Simulation summary

[RPBE on r2SCAN geometries] additional rhodium atom in the amorphous Ta₇₅Si₂₅ matrix, inserted into the largest voids, then relaxed, average over sites (remark: the same calculation in r2SCAN missed its lab check; a learned potential made the glass; single hops understate the barrier to diffusion): barrier of the easiest single hop = 1.03 eV, solution energy at the easiest hop's saddle (against bulk Rh) = 0.90 eV
[r2SCAN] additional tantalum atom in the amorphous TaC matrix, inserted into the largest voids, then relaxed, average over sites (remark: this method missed its lab check; a learned potential made the glass; the glass settled further at some sites; some hops don't start from their lowest state; single hops understate the barrier to diffusion): barrier of the easiest single hop = 1.71 eV, solution energy at the easiest hop's saddle (against bulk Ta) = 0.88 eV
[PBEsol on r2SCAN geometries] additional iridium atom in the amorphous Ta₅₀Si₂₀N₃₀ matrix, inserted into the largest voids, then relaxed, average over sites (remark: the same calculation in r2SCAN missed its lab check; a learned potential made the glass; the glass settled further at some sites; single hops understate the barrier to diffusion): barrier of the easiest single hop = 1.48 eV, solution energy at the easiest hop's saddle (against bulk Ir) = 1.01 eV
[PBEsol on r2SCAN geometries] additional tin atom in the amorphous Ti₄₂Si₈N₅₀ matrix, inserted into the largest voids, then relaxed, average over sites (remark: the same calculation in r2SCAN missed its lab check; a learned potential made the glass; the glass settled further at some sites; single hops understate the barrier to diffusion): barrier of the easiest single hop = 2.75 eV, solution energy at the easiest hop's saddle (against bulk Sn) = 3.10 eV
[RPBE on r2SCAN geometries] additional iridium atom in the amorphous Zr₄₁Si₁₁N₄₈ matrix, inserted into the largest voids, then relaxed, average over sites (remark: the same calculation in r2SCAN missed its lab check; a learned potential made the glass; single hops understate the barrier to diffusion): barrier of the easiest single hop = 1.22 eV, solution energy at the easiest hop's saddle (against bulk Ir) = 1.24 eV
[PBEsol on r2SCAN geometries] an extra Al atom in amorphous W2C, relaxed from the largest voids, mean over sites (remark: the same calculation in r2SCAN missed its lab check; a learned potential made the glass; the glass settled further at some sites; single hops understate the barrier to diffusion): barrier of the easiest single hop = 2.08 eV, solution energy at the easiest hop's saddle (against bulk Al) = 2.25 eV
[r2SCAN] additional sodium atom in the amorphous TiN matrix, inserted into the largest voids, then relaxed, average over sites (remark: this method missed its lab check; a learned potential made the glass; the glass settled further at some sites; single hops understate the barrier to diffusion): barrier of the easiest single hop = 1.92 eV, solution energy at the easiest hop's saddle (against bulk Na) = 2.87 eV
[r2SCAN] additional copper atom in the amorphous Ti₃₇Al₂₇C₃₆ matrix, inserted into the largest voids, then relaxed, average over sites (remark: this method missed its lab check; a learned potential made the glass; other atoms move most in some hops; single hops understate the barrier to diffusion): barrier of the easiest single hop = 1.00 eV, solution energy at the easiest hop's saddle (against bulk Cu) = 0.88 eV
[RPBE on r2SCAN geometries] an extra Zn atom in amorphous Ta36Si14N50, relaxed from the largest voids, mean over sites (remark: the same calculation in r2SCAN missed its lab check; a learned potential made the glass; other atoms move most in some hops; the glass settled further at some sites; a lower path may be missing; single hops understate the barrier to diffusion): barrier of the easiest single hop = 1.27 eV, solution energy at the easiest hop's saddle (against bulk Zn) = 2.25 eV
[RPBE on r2SCAN geometries] additional rhodium atom in the amorphous Ta₅₀Si₂₀N₃₀ matrix, inserted into the largest voids, then relaxed, average over sites (remark: the same calculation in r2SCAN missed its lab check; a learned potential made the glass; the glass settled further at some sites; single hops understate the barrier to diffusion): barrier of the easiest single hop = 1.22 eV, solution energy at the easiest hop's saddle (against bulk Rh) = 0.54 eV
[RPBE on r2SCAN geometries] additional boron atom in the amorphous TiN matrix, inserted into the largest voids, then relaxed, average over sites (remark: the same calculation in r2SCAN missed its lab check; a learned potential made the glass; some hops don't start from their lowest state; single hops understate the barrier to diffusion): barrier of the easiest single hop = 0.92 eV, solution energy at the easiest hop's saddle (against bulk B) = 1.41 eV
[r2SCAN] additional tungsten atom in the amorphous TiSi matrix, inserted into the largest voids, then relaxed, average over sites (remark: this method missed its lab check; a learned potential made the glass; single hops understate the barrier to diffusion): barrier of the easiest single hop = 1.71 eV, solution energy at the easiest hop's saddle (against bulk W) = 2.11 eV